Calculated properties

Formula & Space group & Method & Result \\
\hline
SrMg$_{2}$CrN$_{4}$ & Pmn2$_{1}$ & DFT-r2SCAN & average atomic basin volume of strontium from Bader analysis 17.5 Å3; average atomic basin volume of magnesium from Bader analysis 5.5 Å3; average atomic basin volume of chromium from Bader analysis 7.7 Å3; average atomic basin volume of nitrogen from Bader analysis 18.2 Å3 \\
ScCu$_{3}$ & R$\bar{3}$m & DFT-r2SCAN & average atomic basin volume of scandium from Bader analysis 11.5 Å3; average atomic basin volume of copper from Bader analysis 15.0 Å3 \\
K2Be5As4 & Cmcm & DFT-r2SCAN & average atomic basin volume of potassium from Bader analysis 17.5 Å3; average atomic basin volume of beryllium from Bader analysis 2.9 Å3; average atomic basin volume of arsenic from Bader analysis 34.1 Å3 \\
Ti$_{2}$S$_{3}$ & Cc & DFT-r2SCAN & average atomic basin volume of titanium from Bader analysis 9.2 Å3; average atomic basin volume of sulfur from Bader analysis 23.1 Å3 \\
Zr$_{3}$Au$_{2}$ & P4/mmm & DFT-r2SCAN & average atomic basin volume of zirconium from Bader analysis 17.5 Å3; average atomic basin volume of gold from Bader analysis 24.9 Å3 \\
Ca2PdH6 & I4/mmm & DFT-r2SCAN & average atomic basin volume of calcium from Bader analysis 12.9 Å3; average atomic basin volume of palladium from Bader analysis 18.8 Å3; average atomic basin volume of hydrogen from Bader analysis 7.5 Å3 \\
Ca$_{3}$CeTh$_{2}$P$_{6}$ & C2/m & r2SCAN+rVV10 & average atomic basin volume of calcium from Bader analysis 14.0 Å3; average atomic basin volume of cerium from Bader analysis 19.7 Å3; average atomic basin volume of thorium from Bader analysis 22.0 Å3; average atomic basin volume of phosphorus from Bader analysis 32.7 Å3 \\
TiIrSi & P$\bar{6}$2m & DFT-r2SCAN & average atomic basin volume of titanium from Bader analysis 9.8 Å3; average atomic basin volume of iridium from Bader analysis 21.2 Å3; average atomic basin volume of silicon from Bader analysis 12.3 Å3 \\
V$_{2}$Br$_{5}$Cl & P1 & r2SCAN+U+rVV10 & average atomic basin volume of vanadium from Bader analysis 9.9 Å3; average atomic basin volume of bromine from Bader analysis 34.4 Å3; average atomic basin volume of chlorine from Bader analysis 29.9 Å3 \\
Fr$_{2}$NaTlF$_{6}$ & Fm$\bar{3}$m & DFT-r2SCAN & average atomic basin volume of francium from Bader analysis 35.6 Å3; average atomic basin volume of sodium from Bader analysis 8.6 Å3; average atomic basin volume of thallium from Bader analysis 14.6 Å3; average atomic basin volume of fluorine from Bader analysis 15.7 Å3 \\
GdMnGe$_{2}$O$_{7}$ & Cmme & r2SCAN+U & average atomic basin volume of gadolinium from Bader analysis 13.8 Å3; average atomic basin volume of manganese from Bader analysis 8.6 Å3; average atomic basin volume of germanium from Bader analysis 7.2 Å3; average atomic basin volume of oxygen from Bader analysis 12.8 Å3 \\
ScMo2Al & F-43m & DFT-r2SCAN & average atomic basin volume of scandium from Bader analysis 10.2 Å3; average atomic basin volume of molybdenum from Bader analysis 20.7 Å3; average atomic basin volume of aluminum from Bader analysis 14.4 Å3 \\
BaBeP$_{2}$O$_{7}$ & P$\bar{1}$ & DFT-r2SCAN & average atomic basin volume of barium from Bader analysis 23.6 Å3; average atomic basin volume of beryllium from Bader analysis 1.4 Å3; average atomic basin volume of phosphorus from Bader analysis 2.7 Å3; average atomic basin volume of oxygen from Bader analysis 15.2 Å3 \\
NaAg$_{2}$Cl$_{4}$ & Imma & r2SCAN+rVV10 & average atomic basin volume of sodium from Bader analysis 8.6 Å3; average atomic basin volume of silver from Bader analysis 17.9 Å3; average atomic basin volume of chlorine from Bader analysis 26.9 Å3 \\
HfRuGe$_{2}$ & Pbam & DFT-r2SCAN & average atomic basin volume of hafnium from Bader analysis 13.9 Å3; average atomic basin volume of ruthenium from Bader analysis 17.0 Å3; average atomic basin volume of germanium from Bader analysis 16.8 Å3 \\
CsLiGa$_{2}$I$_{8}$ & R$\bar{3}$ & r2SCAN+rVV10 & average atomic basin volume of cesium from Bader analysis 41.5 Å3; average atomic basin volume of lithium from Bader analysis 4.3 Å3; average atomic basin volume of gallium from Bader analysis 15.4 Å3; average atomic basin volume of iodine from Bader analysis 48.7 Å3 \\